{"compound": "Ti₃ScN₄", "space_group": "#194", "method": "HSE", "electronic density of states near the Fermi level (within about 0.4 eV) [states/eV per atom]": 0.290}
{"compound": "In₄Fe", "space_group": "#229", "method": "MS-B86bl", "electron spin polarization in an energy window around EF [%]": 45.49, "largest local magnetic moment (spin contribution) [μB]": 2.150}